A La-on-Pu substitution in C15 Ir₂Pu (1 in 8) was studied in DFT-LDA (remark: doubtful: it includes the strain energy of another functional's geometry), where its ΔE_sub equals -0.10 eV.

A Ga-on-Al substitution (site 3 of 4) in trigonal Al₉CoMoNb (P312) (1 in 27) was studied in mBEEF (remark: doubtful: it includes the strain energy of another functional's geometry), where its ΔE_sub equals 0.28 eV.

Cu substituting for Ga in Ga2S2Te (I41md) (1 in 16) was studied in HSE06 hybrid DFT, where its ΔE_sub equals 2.71 eV.

Within r2SCAN+rVV10, a B-on-Ge substitution in scheelite-type zirconium germanate (1 in 8) is found to have a ΔE_sub of 1.93 eV.

A Ga-on-Ti substitution in cubic AlCu₂Ti (Fm-3m) (1 in 8) was studied in HSE06 hybrid DFT, where its ΔE_sub equals 1.10 eV.

A N-on-O substitution in cubic MgOZr₃ (Pm-3m) (1 in 8) was studied in MACE-MPA-0 (machine-learned potential), where its ΔE_sub equals 1.96 eV.

A Pd-on-Nb substitution in WC-type niobium nitride (1 in 18) was studied in DFT (PBEsol), where its ΔE_sub equals 3.97 eV.

A Pb-on-In substitution (site 1 of 4) in monoclinic Al₂GaIn₄N₇ (Cm) (1 in 8) was studied in DFT (PBEsol), where its ΔE_sub equals 2.12 eV.

Cd substituting for Mg in Mg2Sc6CO (Fm-3m) (1 in 6) was studied in r2SCAN+SOC, where its ΔE_sub equals -0.96 eV.

Within r2SCAN+D3(BJ)-ATM, a Zn-on-Ga substitution (site 4 of 5) in monoclinic AlGa₅NP₅ (Pm) (1 in 10) is found to have a ΔE_sub of 1.12 eV.

A C-on-N substitution in orthorhombic As₂Ga₃InN₂ (Cmm2) (1 in 8) was studied in SevenNet-l3i5 (machine-learned potential), where its ΔE_sub equals 0.92 eV.

Bi substituting for Te (site 3 of 8) in W2MoVTe8 (P3m1) (1 in 24) was studied in DFT (PBEsol) (remark: doubtful: it includes the strain energy of another functional's geometry), where its ΔE_sub equals 1.25 eV.

Within PET-OMAD-S (machine-learned potential), a Mo-on-Pt substitution in trigonal Al₃Pt₂ (P-3m1) (1 in 18) is found to have a ΔE_sub of 3.58 eV.

Within MS1, an Au-on-Hg substitution in orthorhombic BaHg₂ (Imma) (1 in 16) (remark: doubtful: it includes the strain energy of another functional's geometry) is found to have a ΔE_sub of -0.25 eV.

Within PET-OMat-S (machine-learned potential), an Al-on-Zn substitution in tetragonal CdO₂Zn (P-4m2) (1 in 8) is found to have a ΔE_sub of -3.49 eV.

Within r2SCAN meta-GGA, an Al-on-Ga substitution in tetragonal As₄Ga₂MgSn (I-42m) (1 in 8) is found to have a ΔE_sub of -0.38 eV.